DFT results

Within r2SCAN+rVV10, V3Sb(110) on K2PtS2(001), coincidence cell 3 (remark: this method failed a lab check: work of separation) is found to have a work of separation of 1.17 J m-2.

Within r2SCAN+rVV10, I4/mmm Li2CN2(101) on C2/m MgMoO4(010) is found to have a work of separation of 0.373 J m-2, a shortest interfacial contact distance of 1.91 Å and a potential step due to the interface dipole of -0.557 eV.

Within r2SCAN+rVV10, PdTe2(0001) on Y2O3(110) (remark: this method failed a lab check: work of separation) is found to have a work of separation of 0.550 J m-2.

MoSe2(0001) on ZnO(11-20), coincidence cell 3 was studied in r2SCAN+rVV10, where its work of separation equals 0.414 J m-2, its shortest interfacial contact distance equals 2.94 Å and its potential step due to the interface dipole equals -0.374 eV.

a Mo(110)/ZnGa2O4(001) stack was studied in r2SCAN+rVV10 (remark: this method failed a lab check: a work of adhesion's change between two substrates), where its work of separation equals 1.63 J m-2, its work of adhesion Wad (at most 2γ_metal) equals 1.63 J m-2 and its contact angle (CA) equals 121 °.

Sm(0001) on PtCoO2(0001), coincidence cell 3 was studied in r2SCAN+rVV10, where its work of separation equals 5.94 J m-2, its shortest interfacial contact distance equals 2.51 Å and its contact potential Vc equals -1.98 eV.

Within r2SCAN+rVV10, cubic CdSe(110) on CuGaSe2(101) is found to have a work of separation of 0.597 J m-2, a shortest interfacial contact distance of 2.41 Å and a potential step due to the interface dipole of -0.0922 eV.

Within r2SCAN+rVV10, P-31m CaSb2O6(10-11) on P42/mnm TiO2(101) is found to have a work of separation of 1.26 J m-2, a shortest interfacial contact distance of 1.87 Å and a potential step due to the interface dipole of 0.0344 eV.

BP(111)B on CaF2(111) was studied in r2SCAN+rVV10, where its work of separation equals 0.385 J m-2, its shortest interfacial contact distance equals 1.49 Å and its potential step due to the interface dipole equals 2.04 eV.

Within r2SCAN+rVV10, Pt(111) on Pt2Te3(0001) is found to have a work of separation of 1.71 J m-2, a shortest interfacial contact distance of 2.55 Å and a contact potential Vc of 1.11 eV.

Within r2SCAN+rVV10, MnIr(110) on PrHg(110), coincidence cell 3 is found to have a work of separation of 3.25 J m-2, a shortest interfacial contact distance of 2.62 Å and a contact potential Vc of 1.48 eV.

Pnma Ni2Si(100) on Imm2 Cu2GeTe3(010) was studied in r2SCAN+rVV10, where its work of separation equals 1.73 J m-2, its shortest interfacial contact distance equals 2.37 Å and its contact potential Vc equals -0.0452 eV.

Within r2SCAN+rVV10, P3121 Te(10-10) on Cmcm InVO4(010) is found to have a work of separation of 0.461 J m-2, a shortest interfacial contact distance of 2.97 Å and a potential step due to the interface dipole of -1.19 eV.

Within r2SCAN+rVV10, SrPd5(10-10) on NiB(110) is found to have a work of separation of 3.76 J m-2, a shortest interfacial contact distance of 2.18 Å and a contact potential Vc of 0.464 eV.

Within r2SCAN+rVV10, P-3m1 SrMg2Bi2(0001) on P42/mnm CoF2(101) is found to have a work of separation of 0.836 J m-2, a shortest interfacial contact distance of 1.96 Å and a potential step due to the interface dipole of -0.784 eV.

Within r2SCAN+rVV10, a Cu(001)/rutile-structured TiO2(101) stack (remark: this method failed a lab check: a work of adhesion's change between two substrates) is found to have a work of separation of 1.12 J m-2, a work of adhesion Wad (at most 2γ_metal) of 1.12 J m-2 and a contact angle (CA) of 116 °.

BaZnO2(0001) on Sb2Te3(0001) was studied in r2SCAN+rVV10, where its work of separation equals 0.604 J m-2, its shortest interfacial contact distance equals 2.04 Å and its potential step due to the interface dipole equals -0.585 eV.

Within r2SCAN+rVV10, InGa3N4(010) [wurtzite (11-20)] on GaP(100) is found to have a work of separation of 1.77 J m-2, a shortest interfacial contact distance of 1.94 Å and a potential step due to the interface dipole of 0.168 eV.

Within r2SCAN+rVV10, Mg(0001) on RbLaS2(0001), coincidence cell 2 (remark: this method failed a lab check: work of separation) is found to have a work of separation of 0.146 J m-2.

Within r2SCAN+rVV10, an Ir(111)/ZnO(10−10) stack (remark: this method failed a lab check: a work of adhesion's change between two substrates) is found to have a work of separation of 1.70 J m-2, a work of adhesion Wad (at most 2γ_metal) of 1.70 J m-2 and a contact angle (CA) of 115 °.

KMgH3(110) on Si(110), coincidence cell 2 was studied in r2SCAN+rVV10, where its work of separation equals 1.70 J m-2, its shortest interfacial contact distance equals 1.51 Å and its potential step due to the interface dipole equals -2.12 eV.

TaSi2(10-10) on WSi2(001) was studied in r2SCAN+rVV10, where its work of separation equals 3.39 J m-2, its shortest interfacial contact distance equals 2.32 Å and its contact potential Vc equals -0.786 eV.

Within r2SCAN+rVV10, CaHCl(001) on La2O2Te(102) is found to have a work of separation of 0.223 J m-2, a shortest interfacial contact distance of 3.21 Å and a potential step due to the interface dipole of 0.0321 eV.

Within r2SCAN+rVV10, Sn(100) on LaCu2(10-11) is found to have a work of separation of 1.98 J m-2, a shortest interfacial contact distance of 2.59 Å and a contact potential Vc of 1.00 eV.